We ran r2SCAN on the (331) face of Ta₃Al₃C [Fd3̄m] (remark: perhaps lowered by a distortion) and found that its surface energy is 2.31 J/m².
We ran r2SCAN on the (010) face of LuInF₆ [P2₁/m] and found that its surface energy is 0.44 J/m².
When the (110) face of Al₂HfO₅ [Pbam] is calculated with r2SCAN, the surface energy is 1.55 J/m².
We ran PBEsol on the (011) surface of SrIrSi4 [Pmma] and found that its surface energy is 0.67 J/m².
We ran r2SCAN on the (141) face of Cu₂PtI₃ [Imm2] (remark: perhaps lowered by a distortion) and found that its surface energy is 0.07 J/m².
We ran r2SCAN+rVV10 on the (001) surface of Hg3Zn3Se4S2 [P-4m2] and found that its surface energy is 0.23 J/m².
We ran r2SCAN on the (11-2) surface of Y2C2Te [C2/m] and found that its surface energy is 0.57 J/m².
We ran r2SCAN+U+rVV10 on the (112) surface of CuReO4 [Cmcm] and found that its surface energy is 0.36 J/m².
When the (201̄) face of Co₃Sn₄ [C2/m] is calculated with r2SCAN, the surface energy is 1.04 J/m².
When the (100) surface of NbPtAl [Cmcm] is calculated with r2SCAN, the surface energy is 2.28 J/m².
When the (121) face of ScWOs [Imma] is calculated with r2SCAN, the surface energy is 2.63 J/m².
We ran r2SCAN on the (010) face of InIr₂O₆ [Cmmm] and found that its surface energy is 0.79 J/m².
When the (100) face of Al₂Se₃ [Cmc2₁] is calculated with r2SCAN, the surface energy is 0.32 J/m².
When the (001) surface of Zr3Ru2OsB3 [Amm2] is calculated with r2SCAN, the surface energy is 2.93 J/m².
When the (011) face of RbKPbSnBr₂Cl₄ [P1̄] is calculated with r2SCAN+rVV10, the surface energy is 0.26 J/m².
When the (11-2) surface of LiSrCaMg2AlN4 [C2/m] is calculated with r2SCAN, the surface energy is 1.01 J/m².
We ran r2SCAN+rVV10 on the (11-21) surface of La3ReO6Cl3 [P63/m] and found that its surface energy is 0.87 J/m².
We ran r2SCAN on the (112) face of Sr₂TiGeO₆ [P4/mmm] and found that its surface energy is 1.20 J/m².
We ran r2SCAN+rVV10 on the (022̄1) face of Te-I and found that its surface energy is 0.29 J/m².
We ran r2SCAN on the (211) face of NbIrSi [F4̄3m] (remark: may be polar) and found that its surface energy is 2.66 J/m².
We ran r2SCAN on the (331) face of Ni₂ZnGa [Fm3̄m] (without spin polarization) and found that its surface energy is 1.67 J/m².
When the (01-12) surface of Gd3O4 [P-3m1] is calculated with r2SCAN, the surface energy is 0.99 J/m².
We ran r2SCAN on the (201̄) face of CsSr₃Cu₁₁AuO₁₆ [C2/m] (remark: may be polar) and found that its surface energy is 0.54 J/m².
When the (112̄0) face of SrTa₄O₁₁ [P6₃22] is calculated with r2SCAN, the surface energy is 1.17 J/m².
When the (310) face of CaCdBe(SeO₄)F₄ [I4̄m2] is calculated with r2SCAN, the surface energy is 0.44 J/m².
When the (110) surface of MgZnSi2P4 [I-4] is calculated with r2SCAN, the surface energy is 0.91 J/m².
We ran r2SCAN on the (112̄3) face of Ca₂Ag₁₇ [R3̄m] and found that its surface energy is 0.93 J/m².
We ran r2SCAN+rVV10 on the (101̄0) face of Nb₃TeS₃ [P6₃/m] and found that its surface energy is 0.69 J/m².
We ran r2SCAN on the (110) face of Cu₆Al₁₉Se₃₂ [Cm] and found that its surface energy is 0.43 J/m².
When the (10-1) surface of Ti7F27 [P1] is calculated with r2SCAN+U+rVV10 (remark: may be polar), the surface energy is 0.19 J/m².
When the (011̄2) face of NaAgF₂ [R3̄m] is calculated with r2SCAN, the surface energy is 0.55 J/m².
When the (010) surface of Sr3MgSi2O8 [C2/c] is calculated with r2SCAN, the surface energy is 1.18 J/m².